First-principles data

| Compound | Symmetry | Functional | Remark | ΔH_mix relative to HgO (C2/c) and CdO (C2/c) [meV atom⁻¹] |
|---|---|---|---|---|
| cadmium mercury oxide CdHg5O6 | P-1, No. 2 | PBEsol+D3 | doubtful: it includes the strain energy of another functional's geometry | -6.918 |